Computed values

Q: What does r2SCAN-D4//rev-vdW-DF2 give for solid In(C10H18NO2)2Cl (C10H18NO2 has SMILES CCOCCCN=C(C)C=C(C)[O-]) (molecular crystal, space group P21/c, 4 formula units per primitive cell, hypothetical packing copied from the Ga analogue) (remark: the same calculation in rev-vdW-DF2 missed its lab check on differences between like compounds)?
A: The electronic sublimation energy (no vibrational corrections) is 164.7 kJ mol⁻¹, the estimated sublimation enthalpy ΔH_sub at 298 K (static ΔE_sub − 2RT) is 159.7 kJ mol⁻¹ and the D4 vdW part of the vibrationless sublimation energy is 104.4 kJ mol⁻¹.

Task: estimate the rev-vdW-DF2 result for solid Re(C5H5)(CO)3 (molecular crystal, space group P21/c, 4 formula units per primitive cell, hypothetical packing copied from the Mn analogue) (remark: this method missed its lab check on differences between like compounds; this functional's sublimation energies depend on the pseudopotentials).
Answer: electronic sublimation energy (no vibrational corrections) 90.7 kJ mol⁻¹, enthalpy of sublimation at 298 K 84.2 kJ mol⁻¹, E(unrelaxed isolated molecule) − E(crystal per molecule) 91.2 kJ mol⁻¹ and negative of the intramolecular strain energy in the crystal -0.6 kJ mol⁻¹

Q: What does r2SCAN+rVV10//rev-vdW-DF2 give for the sublimation Zr2(acac)2(OiPr)6(s) → Zr2(acac)2(OiPr)6(g) (molecular crystal, space group P-1, 1 formula unit per primitive cell) (remark: the same calculation in rev-vdW-DF2 missed its lab check on differences between like compounds; the volume may be wrong, to judge by measurements)?
A: The electronic sublimation energy (no vibrational corrections) is 171.9 kJ mol⁻¹ and the enthalpy of sublimation at 298 K is 170.2 kJ mol⁻¹.

Q: What does r2SCAN-D4//rev-vdW-DF2 give for solid Ga(C11H24NOS)3 (C11H24NOS has SMILES CCN(CC)CC([O-])CSC(C)(C)C) (molecular crystal, space group P-1, 2 formula units per primitive cell) (remark: the same calculation in rev-vdW-DF2 missed its lab check on differences between like compounds)?
A: The electronic sublimation energy (no vibrational corrections) is 182.5 kJ mol⁻¹, the estimated sublimation enthalpy ΔH_sub at 298 K (static ΔE_sub − 2RT) is 177.6 kJ mol⁻¹ and the D4 vdW part of the vibrationless sublimation energy is 130.1 kJ mol⁻¹.

Q: What does PBE0-D4//rev-vdW-DF2 give for the solid-to-gas conversion of 1/3 Os3(CO)12 into OsC4O4 (molecular crystal, space group P21/c, 4 formula units per primitive cell) (remark: the same calculation in rev-vdW-DF2 missed its lab check on differences between like compounds)?
A: The electronic sublimation energy (no vibrational corrections) is 212.4 kJ mol⁻¹ and the enthalpy of sublimation at 298 K is 206.2 kJ mol⁻¹.

Q: What does PBE0-D4//rev-vdW-DF2 give for the sublimation 1/2 Ag2(C10H19N2)2(s) → AgC10H19N2(g) (C10H19N2 has SMILES CC(C)(C)N=C1CCC(C)(C)[N-]1) (molecular crystal, space group P21/c, 2 formula units per primitive cell) (remark: the same calculation in rev-vdW-DF2 missed its lab check on differences between like compounds)?
A: The electronic sublimation energy (no vibrational corrections) is 243.9 kJ mol⁻¹ and the estimated sublimation enthalpy ΔH_sub at 298 K (static ΔE_sub − 2RT) is 238.9 kJ mol⁻¹.

Task: estimate the r2SCAN+rVV10//rev-vdW-DF2 result for solid CH3GeNO (SMILES O=C=[N][GeH3]) (molecular crystal, space group Pnma, 4 formula units per primitive cell) (remark: the same calculation in rev-vdW-DF2 missed its lab check on differences between like compounds).
Answer: electronic sublimation energy (no vibrational corrections) 60.2 kJ mol⁻¹ and enthalpy of sublimation at 298 K 53.9 kJ mol⁻¹

Task: estimate the PBE0-D4//rev-vdW-DF2 result for solid Al(C19H36N3)Cl2 (C19H36N3 has SMILES CC(C)N(C(=NC1CCCCC1)[N-]C1CCCCC1)C(C)C) (molecular crystal, space group C2/c, 2 formula units per primitive cell) (remark: the same calculation in rev-vdW-DF2 missed its lab check on differences between like compounds).
Answer: electronic sublimation energy (no vibrational corrections) 134.4 kJ mol⁻¹, estimated sublimation enthalpy ΔH_sub at 298 K (static ΔE_sub − 2RT) 129.5 kJ mol⁻¹ and D4 vdW part of the vibrationless sublimation energy 132.6 kJ mol⁻¹

Q: What does rev-vdW-DF2 give for solid Cu(C14H28N3OS)2 (C14H28N3OS has SMILES CC(C)N(C(=O)N=C([S-])N(C(C)C)C(C)C)C(C)C) (molecular crystal, space group P-1, 1 formula unit per primitive cell) (remark: this method missed its lab check on differences between like compounds; this functional's sublimation energies depend on the pseudopotentials)?
A: The electronic sublimation energy (no vibrational corrections) is 209.0 kJ mol⁻¹, the enthalpy of sublimation at 298 K is 206.5 kJ mol⁻¹, the E(unrelaxed isolated molecule) − E(crystal per molecule) is 213.8 kJ mol⁻¹ and the negative of the intramolecular strain energy in the crystal is -4.8 kJ mol⁻¹.

Q: What does PBE0-D4//rev-vdW-DF2 give for W4Cl16S4 sublimation (molecular crystal, space group P21/c, 2 formula units per primitive cell) (remark: the same calculation in rev-vdW-DF2 missed its lab check on differences between like compounds)?
A: The electronic sublimation energy (no vibrational corrections) is 268.7 kJ mol⁻¹, the enthalpy of sublimation at 298 K is 263.3 kJ mol⁻¹ and the D4 vdW part of the vibrationless sublimation energy is 308.4 kJ mol⁻¹.

Task: estimate the r2SCAN-D4//rev-vdW-DF2 result for solid Pt(acac)2 (molecular crystal, space group P-1, 1 formula unit per primitive cell) (remark: the same calculation in rev-vdW-DF2 missed its lab check on differences between like compounds).
Answer: electronic sublimation energy (no vibrational corrections) 124.3 kJ mol⁻¹, enthalpy of sublimation at 298 K 119.3 kJ mol⁻¹ and D4 vdW part of the vibrationless sublimation energy 68.6 kJ mol⁻¹

Task: estimate the r2SCAN-D4//rev-vdW-DF2 result for solid Tm(C2H12B2N)3(thf) (C2H12B2N has SMILES [BH3-][N+]([BH3-])(C)C) (molecular crystal, space group P21/c, 4 formula units per primitive cell) (remark: the same calculation in rev-vdW-DF2 missed its lab check on differences between like compounds).
Answer: electronic sublimation energy (no vibrational corrections) 131.7 kJ mol⁻¹, estimated sublimation enthalpy ΔH_sub at 298 K (static ΔE_sub − 2RT) 126.7 kJ mol⁻¹ and D4 vdW part of the vibrationless sublimation energy 83.7 kJ mol⁻¹

Task: estimate the PBE0-D4//rev-vdW-DF2 result for solid Zr(C9H13)(C5H5)Cl2 (C9H13 has SMILES CCCCc1ccc[cH-]1) (molecular crystal, space group Pna21, 4 formula units per primitive cell) (remark: the same calculation in rev-vdW-DF2 missed its lab check on differences between like compounds).
Answer: electronic sublimation energy (no vibrational corrections) 113.0 kJ mol⁻¹, estimated sublimation enthalpy ΔH_sub at 298 K (static ΔE_sub − 2RT) 108.0 kJ mol⁻¹ and D4 vdW part of the vibrationless sublimation energy 104.5 kJ mol⁻¹

Task: estimate the rev-vdW-DF2 result for Ta2Cl10 sublimation (molecular crystal, space group C2/m, 3 formula units per primitive cell) (remark: this method missed its lab check on differences between like compounds; this functional's sublimation energies depend on the pseudopotentials).
Answer: electronic sublimation energy (no vibrational corrections) 121.2 kJ mol⁻¹, enthalpy of sublimation at 298 K 116.1 kJ mol⁻¹, E(unrelaxed isolated molecule) − E(crystal per molecule) 121.7 kJ mol⁻¹ and negative of the intramolecular strain energy in the crystal -0.4 kJ mol⁻¹

Q: What does r2SCAN+rVV10//rev-vdW-DF2 give for the sublimation 1/2 Cu2(C10H22N3)2(s) → CuC10H22N3(g) (C10H22N3 has SMILES CC(C)N=C([N-]C(C)C)NC(C)C) (molecular crystal, space group C2/c, 2 formula units per primitive cell) (remark: the same calculation in rev-vdW-DF2 missed its lab check on differences between like compounds)?
A: The electronic sublimation energy (no vibrational corrections) is 319.0 kJ mol⁻¹ and the estimated sublimation enthalpy ΔH_sub at 298 K (static ΔE_sub − 2RT) is 314.0 kJ mol⁻¹.

Task: estimate the PBE0-D4//rev-vdW-DF2 result for the sublimation 1/2 Mn2(C4H14NSi2)4(s) → MnC8H28N2Si4(g) (C4H14NSi2 has SMILES C[SiH](C)[N-][SiH](C)C) (molecular crystal, space group P-1, 1 formula unit per primitive cell) (remark: the same calculation in rev-vdW-DF2 missed its lab check on differences between like compounds; the crystal's bond lengths may be wrong, to judge by measurements).
Answer: electronic sublimation energy (no vibrational corrections) 176.7 kJ mol⁻¹ and estimated sublimation enthalpy ΔH_sub at 298 K (static ΔE_sub − 2RT) 171.8 kJ mol⁻¹

Task: estimate the r2SCAN-D4//rev-vdW-DF2 result for solid C3H12BN (SMILES [BH3-][N+](C)(C)C) (molecular crystal, space group R3m, 1 formula unit per primitive cell) (remark: the same calculation in rev-vdW-DF2 missed its lab check on differences between like compounds).
Answer: electronic sublimation energy (no vibrational corrections) 68.2 kJ mol⁻¹, enthalpy of sublimation at 298 K 62.5 kJ mol⁻¹ and D4 vdW part of the vibrationless sublimation energy 26.2 kJ mol⁻¹

Q: What does r2SCAN+rVV10//rev-vdW-DF2 give for Co(SiF3)(CO)4 (solid) (molecular crystal, space group Cmce, 4 formula units per primitive cell) (remark: the same calculation in rev-vdW-DF2 missed its lab check on differences between like compounds)?
A: The electronic sublimation energy (no vibrational corrections) is 73.9 kJ mol⁻¹ and the enthalpy of sublimation at 298 K is 69.1 kJ mol⁻¹.

Task: estimate the PBE0-D4//rev-vdW-DF2 result for solid Pd(C8H8NO)2 (C8H8NO has SMILES CC([O-])=Cc1ccccn1) (molecular crystal, space group P21/c, 2 formula units per primitive cell) (remark: the same calculation in rev-vdW-DF2 missed its lab check on differences between like compounds).
Answer: electronic sublimation energy (no vibrational corrections) 144.5 kJ mol⁻¹, enthalpy of sublimation at 298 K 140.8 kJ mol⁻¹ and D4 vdW part of the vibrationless sublimation energy 167.5 kJ mol⁻¹

Task: estimate the rev-vdW-DF2 result for solid Al(NMe3)2Cl2H (molecular crystal, space group Pnma, 4 formula units per primitive cell) (remark: this method missed its lab check on differences between like compounds; this functional's sublimation energies depend on the pseudopotentials).
Answer: electronic sublimation energy (no vibrational corrections) 100.9 kJ mol⁻¹, estimated sublimation enthalpy ΔH_sub at 298 K (static ΔE_sub − 2RT) 95.9 kJ mol⁻¹, E(unrelaxed isolated molecule) − E(crystal per molecule) 102.3 kJ mol⁻¹ and negative of the intramolecular strain energy in the crystal -1.4 kJ mol⁻¹

Task: estimate the rev-vdW-DF2 result for the sublimation 1/2 Ga2(C4H7O2)2(Et)4(s) → GaC8H17O2(g) (C4H7O2 has SMILES CC(=O)C(C)[O-]) (molecular crystal, space group P-1, 2 formula units per primitive cell, hypothetical packing copied from the Al analogue, an ordered model of a disordered crystal) (remark: this method missed its lab check on differences between like compounds; this functional's sublimation energies depend on the pseudopotentials).
Answer: electronic sublimation energy (no vibrational corrections) 117.2 kJ mol⁻¹ and estimated sublimation enthalpy ΔH_sub at 298 K (static ΔE_sub − 2RT) 112.2 kJ mol⁻¹

Q: What does r2SCAN+rVV10//rev-vdW-DF2 give for the sublimation 1/4 Zn4(C6H10NO2)4(Me)4(s) → ZnC7H13NO2(g) (C6H10NO2 has SMILES O=C([O-])N1CCCCC1) (molecular crystal, space group P42/n, 2 formula units per primitive cell) (remark: the same calculation in rev-vdW-DF2 missed its lab check on differences between like compounds)?
A: The electronic sublimation energy (no vibrational corrections) is 153.2 kJ mol⁻¹ and the estimated sublimation enthalpy ΔH_sub at 298 K (static ΔE_sub − 2RT) is 148.3 kJ mol⁻¹.

Q: What does rev-vdW-DF2 give for solid Ir2(C14H18)(CO)4 (C14H18 has SMILES CC1=C(C)C2=C(C)C(C)=C(C)C2=C1C) (molecular crystal, space group P21/c, 4 formula units per primitive cell) (remark: this method missed its lab check on differences between like compounds; this functional's sublimation energies depend on the pseudopotentials)?
A: The electronic sublimation energy (no vibrational corrections) is 128.8 kJ mol⁻¹, the estimated sublimation enthalpy ΔH_sub at 298 K (static ΔE_sub − 2RT) is 123.9 kJ mol⁻¹, the E(unrelaxed isolated molecule) − E(crystal per molecule) is 131.9 kJ mol⁻¹ and the negative of the intramolecular strain energy in the crystal is -3.1 kJ mol⁻¹.

Task: estimate the r2SCAN-D4//rev-vdW-DF2 result for solid C2H4Cl6Ge2 (SMILES [Cl][Ge]([Cl])([Cl])[CH2][CH2][Ge]([Cl])([Cl])[Cl]) (molecular crystal, space group P21/c, 2 formula units per primitive cell, hypothetical packing copied from the Si analogue) (remark: the same calculation in rev-vdW-DF2 missed its lab check on differences between like compounds).
Answer: electronic sublimation energy (no vibrational corrections) 82.1 kJ mol⁻¹, enthalpy of sublimation at 298 K 77.6 kJ mol⁻¹ and D4 vdW part of the vibrationless sublimation energy 52.6 kJ mol⁻¹